Calculated properties

| Formula | Case | Functional | Remark | net Cu gain per ALD cycle at a substrate temperature of 100 °C [atoms/nm²] | net Cu gain per ALD cycle at a substrate temperature of 200 °C [atoms/nm²] | net Cu gain per ALD cycle at a substrate temperature of 300 °C [atoms/nm²] |
|---|---|---|---|---|---|---|
| thermal ALD of Cu on Cu(111) from [Cu(Me-amd)]2, then NH3, then H2 | doses: 10 Pa for 2 s then 100 Pa for 10 s then 100 Pa for 10 s, with 5 s purges, Me-amd: N,N'-dimethylacetamidinate | a mean-field microkinetic model on r2SCAN+rVV10//rev-vdW-DF2 (worse than guessing on published processes) | this model missed its lab check; the precursor already loosens a ligand as it lands; the model has no sink for the precursor's carbon, so any that stays limits growth; unlimited, CVD-like growth from an endless supply of gas | 2.6 | 320 | 40000 |